gaseous Bi(NMe2), name: (dimethylamido)bismuth
functional: ωB97M-V//ωB97X-D3(BJ)
remark: a ground state's spin is unsure; spin-contaminated
E(cation//cation) − E(cation//neutral): -0.23 eV

molybdenite (MoS2) (space group P6_3/mmc, hexagonal), palladium substitutional on molybdenum (Pd_Mo)
functional: r²SCAN+rVV10 with HSE06 band edges
remark: less sure for a partly filled d or f shell; a lower state may be missing
(0/-) defect level above the top of the valence band: 0.69 eV
(0/-) defect level below the bottom of the conduction band: 0.79 eV

HfF4(100) + 1 HfF4 unit, reaction Hf* + 4 F* + HCl(g) → HfF3Cl(g) + HF(g) at the added Hf atom (originally bonded to 6 F), 1.52 nm² slab cell
functional: RPBE//r²SCAN+rVV10
remark: r2SCAN+rVV10 missed its lab check on which materials etch
overall energy of reaction per atom etched: 0.09 eV

(001) slab in vacuum with 2 cation layers cleaved from bulk θ-Al2O3 (space group C2/m), indices based on a 11.8 × 2.9 × 5.6 Å unit cell, bare surfaces
functional: r²SCAN+rVV10
remark: not checked against measurements
energy of the crystal that it was cut from relative to the bulk α (corundum, R-3c) phase: 76.9 meV per cation

dissociation step *CCHC → *CHC + *C on the (111) facet of Ir
functional: r²SCAN+rVV10//rev-vdW-DF2
remark: not checked against measurements
reaction energy for separately adsorbed reactants and products: -0.05 eV

the reaction (Cp)* → CHCHCHCHCH* on Rh(111) precovered with 3.0 I per nm², 1.01 nm² cell
functional: optB88-vdW//rev-vdW-DF2
remark: the same calculation in rev-vdW-DF2 missed its lab check on clean surfaces' barriers
transition-state energy relative to the adsorbed reactant: 1.32 eV
reverse activation barrier from the adsorbed product: 0.74 eV
difference in gas-referenced transition-state energy between the covered and clean surfaces (covered − clean): 0.23 eV

elementary step SiF2CH3* + * → SiFCH3* + F* on CoSi2(111) with Si termination
functional: harmonic transition-state theory on RPBE//rev-vdW-DF2
log10(kf/s⁻¹) at 200 °C: 7.1
log10(kf/s⁻¹) at 300 °C: 8.0
log10(kf/s⁻¹) at 400 °C: 8.6
log10 of the site-normalized backward rate constant in s⁻¹ at unit coverages, 300 °C: 10.6

model 3 of the polar SiO2/4H-SiC interfaces, C atom (bonded to 4 Si at 1.84 to 1.87 Å; 2.5 Å from the defect's centre; 1.5 Å into the 4H-SiC from the interface at the Si face (0001) of 4H-SiC) at a C dangling bond (backed by three Si, a C adatom on the hollow site) (charge +1; 0.3 Å into the amorphous SiO2 from the interface at the Si face (0001) of 4H-SiC) in a stack
functional: HSE06 hybrid DFT
remark: one small model of the interface
carbon partial atomic charge (IAO scheme, ground state): -1.06 e

a free-standing (011) film of 8 cation layers cut from polar orthorhombic (Pca21) Hf0.5Zr0.5O2, polar axis c, Hf and Zr in alternate planes, bare, faces named by its polarization as cut
functional: PBEsol on r²SCAN+rVV10 geometries
remark: not checked against measurements; the film left that phase as it relaxed, and what it became depends on the search
surface excess energy per unit area relative to the parent crystal, averaged over both sides: 1.275 J m⁻²
E_rel (reference: bulk monoclinic P21/c): 428.0 meV per cation
vacuum level difference between the polar faces (positive minus negative): 0.00 eV

amorphous InGaZnO4 of low density (5.53 g/cm³), O atom (bonded to 2 In and 2 Zn at 1.94 to 2.36 Å), defect-free, quenched sample 8
functional: LAK on r²SCAN geometries
remark: such values missed their lab check; a learned potential made the glass
¹⁷O C_Q: 1.10 MHz

interstitial O in amorphous In-Ga-Zn oxide (In:Ga:Zn = 3:2:1), at a site where it rests at charge 0 as a peroxide ion, with O bonded to Ga at 1.91 Å, In at 2.16 Å, and O bonded to Zn at 1.98 Å, Ga at 2.01 Å, Fermi level at the conduction band minimum, against ½O2
functional: r2SCAN meta-GGA
remark: a learned potential made the glass; not checked against measurements, and a related check on crystals missed; one site in one model
E_form, charge state 0: 0.70 eV
E_form, charge state -2: -0.81 eV

gaseous Rh(cod)Cl, cod: 1,5-cyclooctadiene
functional: ωB97X-D3(BJ)
permanent electric dipole moment (μ): 5.62 D

cubic diamond (C), fluorine interstitial (F_i), defects of charge +1 at 1 × 10²⁰ cm⁻³, no scattering by free electrons or holes
functional: r²SCAN + T-matrix and Boltzmann transport
remark: this method missed its lab check on dopants that give free carriers; rough, as an atom is too loosely held to be harmonic
defect contribution to the mean phonon scattering rate at 4 THz: 0.21 ns⁻¹
defect contribution to the mean phonon scattering rate at 6 THz: 1.0 ns⁻¹
defect contribution to the mean phonon scattering rate at 8 THz: 5.9 ns⁻¹
defect contribution to the mean phonon scattering rate at 12 THz: 93 ns⁻¹
defect contribution to the mean phonon scattering rate at 16 THz: 63 ns⁻¹
defect contribution to the mean phonon scattering rate at 24 THz: 85 ns⁻¹

decomposition of adsorbed CH3C(CH2)(CH3)N to adsorbed CH3C(CH3)N and adsorbed CH2 on the W(110) surface
functional: RPBE//rev-vdW-DF2
remark: not checked against measurements
reaction energy for separately adsorbed reactants and products: -0.37 eV

gaseous LaCl3(OH2)⁺, doublet, cation of: aquatrichlorolanthanum
functional: ωB97X-D3(BJ)
zero-point energy: 0.746 eV
max. harmonic vib. freq.: 3852 cm⁻¹

the reaction Mo(NH)(CO)3* → MoN(CO)3* + H* on Mo/N-terminated β-Mo2N(001)
functional: optB88-vdW//rev-vdW-DF2
remark: the same calculation in rev-vdW-DF2 missed its lab check
transition-state energy relative to the adsorbed reactant: 1.49 eV

(Y, F) co-substituted perovskite CaTiO3 (1 Y on Ti sites and 1 F on O sites per 8 formula units), lowest-energy config. found, stress = 0, SG P1, pseudocubic a ≤ b ≤ c
functional: r²SCAN+rVV10
remark: not checked against measurements; includes local shifts around the defects
mean Ti polar displacement ⟨ua⟩: 0.061 Å
average Ti polar off-centering along b: 0.062 Å
mean Ti polar displacement along the c axis: 0.014 Å

Hf in place of Al at the 180° domain wall on (21-30) in wurtzite AlN, an IDB* with a kink every 2½ cells, whose step moves those kinks, charge +1, one defect per 82 Å² of wall
functional: HSE06 on r²SCAN+rVV10 geometries
remark: not checked against measurements; uncorrected for its images' field, which can attract the wall
migration barrier for the domain-wall step through the defect, easier direction: 0.733 eV
Ea for the wall step through the defect, harder direction: 0.743 eV
overall energy barrier for the domain wall to pass the defect, easier direction: 1.076 eV
overall activation energy for the domain wall to cross the defect, harder direction: 1.085 eV

diamond cubic Si (space group Fd-3m), interstitial N, net spin 0 μB at charge +1 and 1 μB at charge 0
functional: HSE06 hybrid DFT
remark: such energies were too low in their lab check
Eem^vert (e⁻ capture, initial q = +1): 0.55 eV
vertical optical ionization energy, electron to the conduction band, initial charge state 0: 0.81 eV
vertical PL energy, valence band hole captured by the defect at q = 0: 0.33 eV
vertical optical transition energy for hole ionization at q = +1: 0.60 eV

Mo(110) slab with a p(2×1) array of O adatoms in threefold-coordinated hollows (½ monolayer), C atom (in C2H5O; bonded to 2 H, O and C) of reacted Si(OEt)4 (split into C6H15O3Si (on Mo and O) and C2H5O (on Mo)), surface coverage 0.89 nm⁻²
functional: PBEsol ΔSCF on r²SCAN+rVV10 geometries
remark: its lab check passed, but had no case like this; other products may be lower
binding energy of the C 1s photoemission line (zero at the Fermi level, calibrated using one measured line): 286.10 eV

M-phase (P21/c) HfO2 (010) film with 12 layers of metal ions and vacuum on both sides, pristine surface
functional: one-shot HSE06 on r²SCAN+rVV10 orbitals and geometries
remark: not checked against measurements; the k-mesh can miss a band edge
E_vac − E_CBM(bulk) averaged over both faces: 3.23 eV

gas-phase dissociative ionization e⁻ + GaCl2(NHtBu) → GaCl(NHtBu)⁺ + Cl + 2 e⁻
functional: r²SCAN-D4//ωB97X-D3(BJ)
remark: not checked against measurements
thermochemical threshold at 0 K: 11.25 eV

dissociation of adsorbed SiF3I into SiF3* and I* on Si-terminated t-MoSi2(112) (tetragonal)
functional: harmonic transition-state theory on RPBE//rev-vdW-DF2
log10 of the site-normalized backward rate constant in s⁻¹ at unit coverages, 300 °C: -4.0
log10 of the reactive sticking probability at 300 °C: -9.6

a-InGaZnO (In:Ga:Zn = 2:1:1), O atom (neighbours In at 2.02 Å (which has 5 O), In at 2.14 Å (6 O), In at 2.14 Å (6 O)), quenched sample no. 2, free of defects
functional: r²SCAN ΔSCF
remark: not checked against measurements; a learned potential made the glass
O 1s chemical shift in binding energy, referenced to the average of all O sites in the defect-free film: -0.52 eV